First-principles data

According to HSE06 on r2SCAN geometries, a Ga atom (bonded to 5 O; 3.99 Å from the defect) at interstitial H (charge +1; as a hydroxyl; nearest metals Ga at 2.4 Å, Ga at 2.4 Å, Ga at 3.0 Å, Ga at 3.1 Å and In at 3.4 Å) in amorphous In-Ga oxide (In:Ga = 1:2) (remark: such values missed their lab check; a learned potential made the glass) has a ⁷¹Ga C_Q of 8.7 MHz.

According to HSE06 on r2SCAN geometries, a Ga atom (bonded to 4 O; to 5 O without the defect; 2.05 Å from the defect) at an O vacancy with one H 2.4 Å away (charge -1; as H on metal; the missing O was bonded to 2 Ga and 1 Zn; the metals nearest to the vacant site are Zn at 1.4 Å, Ga at 1.4 Å, Ga at 2.0 Å, Zn at 3.4 Å and Zn at 3.7 Å) in amorphous InGaZnO4 (cooled at 3 K/ps) (remark: such values missed their lab check; a learned potential made the glass; it may ionize in a larger cell; metals trap two of the electrons, and in HSE06 such forms are almost never as stable as charge +1) has a ⁷¹Ga C_Q of -27.7 MHz.

At the LAK on r2SCAN geometries level, a Ga atom (bonded to 4 O; 2.47 Å from the defect) at interstitial H (charge -1; as a hydroxyl; nearest metals Ga at 2.5 Å, Ga at 2.7 Å, In at 2.7 Å, In at 2.7 Å and Zn at 2.8 Å) in non-crystalline In–Ga–Zn oxide with [In]:[Ga]:[Zn] = 1:4:1 (remark: such values missed their lab check; a learned potential made the glass; metals trap two of the electrons, and in HSE06 such forms are almost never as stable as charge +1; includes a lasting rearrangement of the glass) shows a ⁷¹Ga C_Q of 10.8 MHz.

According to r²SCAN, a Ga atom (bonded to 5 O at 1.82 to 2.01 Å) in amorphous indium gallium oxide with an atomic In:Ga ratio of 1:5 (melt-quench model no. 5, without defects) (remark: such values missed their lab check; a learned potential made the glass) has a ⁷¹Ga C_Q of 20.5 MHz and a quadrupole asymmetry parameter η of 0.81.

According to HSE06 on r2SCAN geometries, a Ga atom (bonded to 4 O; 2.97 Å from the defect) at interstitial H (charge -1; as H on metal; nearest metals In at 1.9 Å, In at 1.9 Å, In at 2.8 Å, Ga at 3.0 Å and Ga at 3.1 Å) in non-crystalline In–Ga–Zn oxide with [In]:[Ga]:[Zn] = 2:3:1 (remark: such values missed their lab check; a learned potential made the glass; usually not the lowest form at this charge; includes a lasting rearrangement of the glass) has a ⁷¹Ga C_Q of -14.7 MHz.

At the HSE06 on r2SCAN geometries level, a Ga atom (bonded to 5 O; 2.56 Å from the defect) at an O vacancy with two H 2.1 and 4.1 Å away (charge +2; as one H on metal and a hydroxyl; the missing O was bonded to 1 In and 2 Ga; the metals nearest to the vacant site are Ga at 2.4 Å, In at 2.5 Å, Ga at 2.6 Å, In at 3.2 Å and In at 3.3 Å) in non-crystalline In–Ga–Zn oxide with [In]:[Ga]:[Zn] = 3:2:1 (remark: such values missed their lab check; a learned potential made the glass) shows a ⁷¹Ga C_Q of 12.1 MHz.

At the r²SCAN level, a Ga atom (bonded to 4 O; to 5 O without the defect; 3.61 Å from the defect) at an O vacancy with one H 2.5 Å away (charge -1; as H on metal; the missing O was bonded to 3 Ga; the metals nearest to the vacant site are Ga at 1.1 Å, Ga at 1.6 Å, Ga at 2.5 Å, Ga at 3.1 Å and Ga at 3.4 Å) in Ga2O3 in the amorphous phase (remark: such values missed their lab check; a learned potential made the glass; metals trap two of the electrons) shows a ⁷¹Ga C_Q of 11.3 MHz and a quadrupole asymmetry parameter η of 0.83.

According to HSE06 on r2SCAN geometries, a Ga atom (bonded to 4 O at 1.78 to 1.88 Å) in amorphous In-Ga-Zn oxide (In:Ga:Zn = 1:3:2) (defect-free, quenched sample 8) (remark: such values missed their lab check; a learned potential made the glass) has a ⁷¹Ga C_Q of -19.6 MHz.

According to HSE06 on r2SCAN geometries, a Ga atom (bonded to 4 O; to 5 O without the defect; 2.19 Å from the defect) at an O vacancy holding two H (charge +2; as one H on metal and a hydroxyl; the missing O was bonded to 3 Ga; nearest metals Ga at 1.8 Å, Ga at 2.0 Å, Ga at 2.2 Å, Ga at 3.1 Å and Zn at 3.6 Å) in amorphous Ga-Zn oxide (Ga:Zn = 5:1) (remark: such values missed their lab check; a learned potential made the glass) has a ⁷¹Ga C_Q of -22.3 MHz.

According to HSE06 on r2SCAN geometries, a Ga atom (bonded to 4 O at 1.84 to 1.91 Å) in non-crystalline In–Ga–Zn oxide with [In]:[Ga]:[Zn] = 2:1:3 (melt-quench model no. 7, without defects) (remark: such values missed their lab check; a learned potential made the glass) has a ⁷¹Ga C_Q of 14.7 MHz.

According to LAK on r2SCAN geometries, a Ga atom (bonded to 4 O; 3.27 Å from the defect) at an O vacancy (charge +2; the missing O was bonded to 2 Ga and 1 Zn; nearest metals Zn at 2.4 Å, Ga at 2.5 Å, Ga at 2.8 Å, Ga at 2.9 Å and Zn at 3.3 Å) in amorphous Ga-Zn oxide (Ga:Zn = 2:1) (remark: such values missed their lab check; a learned potential made the glass) has a ⁷¹Ga C_Q of -13.7 MHz.

At the r²SCAN level, a Ga atom (bonded to 4 O; 3.54 Å from the defect) at an O vacancy (charge +2; the missing O was bonded to 2 In and 1 Ga; nearest metals Ga at 2.3 Å, In at 2.5 Å, In at 2.5 Å, Ga at 2.6 Å and In at 2.9 Å) in amorphous indium gallium oxide with an atomic In:Ga ratio of 3:1 (remark: such values missed their lab check; a learned potential made the glass) shows a ⁷¹Ga C_Q of 12.1 MHz and a quadrupole asymmetry parameter η of 0.82.

At the r²SCAN level, a Ga atom (bonded to 5 O at 1.82 to 2.13 Å) in amorphous indium gallium oxide with an atomic In:Ga ratio of 2:1 (melt-quench model no. 8, without defects) (remark: such values missed their lab check; a learned potential made the glass) shows a ⁷¹Ga C_Q of -23.1 MHz and a quadrupole asymmetry parameter η of 0.24.

At the r²SCAN level, a Ga atom (bonded to 4 O at 1.80 to 1.95 Å) in amorphous In-Ga-Zn oxide (In:Ga:Zn = 1:2:1) (defect-free, quenched sample 7) (remark: such values missed their lab check; a learned potential made the glass) shows a ⁷¹Ga C_Q of -20.5 MHz and a quadrupole asymmetry parameter η of 0.69.

At the r²SCAN level, a Ga atom (bonded to 5 O; 3.99 Å from the defect) at an O vacancy with one H 3.6 Å away (charge -1; as H on metal; the missing O was bonded to 3 In and 1 Zn; the metals nearest to the vacant site are In at 1.7 Å, In at 2.0 Å, In at 2.3 Å, In at 3.5 Å and In at 3.9 Å) in amorphous In-Ga-Zn oxide (In:Ga:Zn = 10:1:1) (remark: such values missed their lab check; a learned potential made the glass; it may ionize in a larger cell; metals trap two of the electrons, and in HSE06 such forms are almost never as stable as charge +1) shows a ⁷¹Ga C_Q of 16.4 MHz and a quadrupole asymmetry parameter η of 0.13.

According to LAK on r2SCAN geometries, a Ga atom (neighbours O at 1.81, 1.82 and 1.82 Å; H at 1.74 Å; nearest metal Ga at 3.03 Å; 1.74 Å from the defect) at an O vacancy holding one H (charge +1; as H on metal; the missing O was bonded to 2 Ga and 1 Zn; nearest metals Ga at 1.9 Å, Ga at 2.0 Å, Zn at 2.6 Å, Zn at 3.0 Å and Zn at 3.4 Å) in amorphous gallium zinc oxide with an atomic Ga:Zn ratio of 1:5 (remark: such values missed their lab check; a learned potential made the glass) has a ⁷¹Ga C_Q of 29.0 MHz and a quadrupole asymmetry parameter η of 0.50.